Formula	Space group	Theory	Electron mass (at 7° from [101]) [m_e]	Electron mass (at 10° from [10−1]) [m_e]	Electron mass (normal to the ac plane) [m_e]
Na5Bi(P2O7)2	P-1, no. 2	r2SCAN meta-GGA	1.1	1.9	38